DFT results

zinc silicon nitride in R3m, rhombohedral; PET-MAD-S 1.6 (machine-learned potential); elastic stiffness c44: 83.63 GPa; Poisson's ratio from the Hill-averaged bulk and shear moduli: 0.273; speed of sound (longitudinal, polycrystalline): 8.117 km/s; polycrystalline transverse sound velocity: 4.532 km/s; elastic Debye temperature θD: 687.3 K
InAl4P5 in R3m; PET-OMat-S (machine-learned potential); elastic stiffness c44: 38.29 GPa; Poisson's ratio from the Hill-averaged bulk and shear moduli: 0.264; HV (empirical estimate): 6.518 GPa; speed of sound (longitudinal, polycrystalline): 6.857 km/s; polycrystalline transverse sound velocity: 3.882 km/s; elastic Debye temperature θD: 459.5 K
AlAs₇In₆ in R3m, rhombohedral; DFT (PBEsol); elastic stiffness c44: 24.39 GPa; Poisson's ratio from the Hill-averaged bulk and shear moduli: 0.292; HV (empirical estimate): 4.176 GPa; speed of sound (longitudinal, polycrystalline): 4.190 km/s; polycrystalline transverse sound velocity: 2.269 km/s; elastic Debye temperature θD: 250.1 K
K2MgPbTe4 in I-42m; DFT (PBEsol); elastic stiffness c44: 6.48 GPa; Poisson's ratio from the Hill-averaged bulk and shear moduli: 0.289; speed of sound (longitudinal, polycrystalline): 2.488 km/s; polycrystalline transverse sound velocity: 1.356 km/s; elastic Debye temperature θD: 140.2 K
AuCu₂Sn in P3m1, trigonal; DFT (PBEsol); elastic stiffness c44: -10.47 GPa; orientationally averaged unscreened plasma frequency: 8.305 eV; ωp (basal plane): 8.393 eV; ħω_p,c: 8.123 eV; orientationally averaged ρλ figure of merit: 8.248 10⁻¹⁶ Ω m²; in-plane ρλ product: 7.994 10⁻¹⁶ Ω m²
BaGaPt in P6̄m2, hexagonal; PET-MAD-S 1.6 (machine-learned potential); elastic stiffness c44: 18.25 GPa; Poisson's ratio from the Hill-averaged bulk and shear moduli: 0.345; speed of sound (longitudinal, polycrystalline): 3.277 km/s; polycrystalline transverse sound velocity: 1.594 km/s; elastic Debye temperature θD: 178.5 K
Hf2MoRu in P4/mmm; PET-OMAD-S (machine-learned potential); elastic stiffness c44: 44.77 GPa; Poisson's ratio from the Hill-averaged bulk and shear moduli: 0.357; speed of sound (longitudinal, polycrystalline): 4.173 km/s; polycrystalline transverse sound velocity: 1.970 km/s; elastic Debye temperature θD: 256.3 K
GeS₂Se₄Sn₂ in P3m1, trigonal; rVV10; elastic stiffness c44: 7.88 GPa; Poisson's ratio from the Hill-averaged bulk and shear moduli: 0.315
BiO₆PSr in P312, trigonal; MACE-MPA-0 (machine-learned potential); elastic stiffness c44: 35.95 GPa; Poisson's ratio from the Hill-averaged bulk and shear moduli: 0.297; speed of sound (longitudinal, polycrystalline): 5.206 km/s; polycrystalline transverse sound velocity: 2.798 km/s; elastic Debye temperature θD: 386.8 K
Co₃MoRh₃Ti in P4̄m2, tetragonal; SevenNet-0 (machine-learned potential); elastic stiffness c44: 73.15 GPa; Poisson's ratio from the Hill-averaged bulk and shear moduli: 0.399; speed of sound (longitudinal, polycrystalline): 5.195 km/s; polycrystalline transverse sound velocity: 2.129 km/s; elastic Debye temperature θD: 303.6 K
MgPt₂Ti in P4/mmm, tetragonal; PET-OMat-S (machine-learned potential); elastic stiffness c44: 80.86 GPa; Poisson's ratio from the Hill-averaged bulk and shear moduli: 0.330; speed of sound (longitudinal, polycrystalline): 4.013 km/s; polycrystalline transverse sound velocity: 2.023 km/s; elastic Debye temperature θD: 268.9 K
MgHg2ZnTe4 in I-42m; DFT (PBEsol); elastic stiffness c44: 21.25 GPa; ω_max(Γ) of the simulation cell: 243.1 cm⁻¹; Poisson's ratio from the Hill-averaged bulk and shear moduli: 0.340; speed of sound (longitudinal, polycrystalline): 3.115 km/s; polycrystalline transverse sound velocity: 1.534 km/s; elastic Debye temperature θD: 160.8 K